| Formula | Case | Method | Remark | Result |
|---|---|---|---|---|
| OH-terminated amorphous SiO₂ (4.1 OH nm⁻²) | reaction O-H* + MoCl5 → O-MoCl4* + HCl at a full inhibitor layer of HCOOH (bound by HCOOH + OH* → CHO2* + H2O; 4.1 per nm²), less one molecule per cell,, 1.45 nm² supercell, gas pressure 10 Pa | transition-state theory on optB88-vdW//r2SCAN+rVV10 | not checked against measurements; one patch of a glass that a learned potential made; the slab has a lower form; with estimated vibrations | log10 of the rate constant of the reaction from the adsorbed state in s⁻¹ (400 °C) 0.1 |
| a-Si₃N₄ with 4.3 NH₂/nm² and 4.3 NH/nm² | reaction N-H* + Ru(tmm)(CO)3 → N-Ru(CO)3(tmm·H)* (Ru(tmm)(CO)3 = tricarbonyl(trimethylenemethane)ruthenium) at a full inhibitor layer of acetylacetone (enol) (bound by Hacac + NH2* → C5H7O2* + NH3; 3.4 per nm²), 1.16 nm² supercell, gas pressure 10 Pa | transition-state theory on HSE06-D3(BJ)//r2SCAN+rVV10 | not checked against measurements; from a constrained structure, not a true saddle; its edge-sharing tetrahedra may be unusually reactive; one patch of a glass that a learned potential made; the slab has a lower form; with estimated vibrations | log10 of the rate constant of the reaction from the adsorbed state in s⁻¹ (250 °C) -27.2 |
| TiN (100), bare | reaction [C2H5O]* + Ru(EtCp)(dmpd) → dmpd* + [C2H5O]Ru(EtCp) (Ru(EtCp)(dmpd) = (2,4-dimethylpentadienyl)(ethylcyclopentadienyl)ruthenium) at a full inhibitor layer of ethanol (bound by EtOH → C2H5O* + ½ H2; 6.7 per nm²), less one molecule per cell,, 1.78 nm² supercell, gas pressure 10 Pa | transition-state theory on optB88-vdW//r2SCAN+rVV10 | not checked against measurements; from a constrained structure, not a true saddle; with estimated vibrations | log10 of the rate constant of the reaction from the adsorbed state in s⁻¹ (250 °C) -42.3 |
| OH-terminated amorphous InGaZnO₄ (6.9 OH nm⁻²) | reaction O-[C3H9Si]* + Hf(NMe2)4 → O-Hf(NMe2)3* + [C3H9Si]NMe2 (Hf(NMe2)4 = tetrakis(dimethylamido)hafnium) at a full inhibitor layer of (dimethylamino)trimethylsilane (bound by SiMe3(NMe2) + H* → SiC3H9* + C2H7N; 3.4 per nm²), 1.16 nm² supercell, gas pressure 10 Pa | transition-state theory on optB88-vdW//r2SCAN+rVV10 | not checked against measurements; from a constrained structure, not a true saddle; one patch of a glass that a learned potential made; the slab has a lower form; with estimated vibrations | log10 of the rate constant of the reaction from the adsorbed state in s⁻¹ (250 °C) -16.7 |